Computed values

formula & space group & theory & shortest Rh–O distance [angstrom] & shortest Mg–O distance [angstrom] & shortest Ca–O distance [angstrom] \\
\hline
Ca2MgRhO6 & P21/c & r²SCAN & 1.92 & 2.03 & 2.32 \\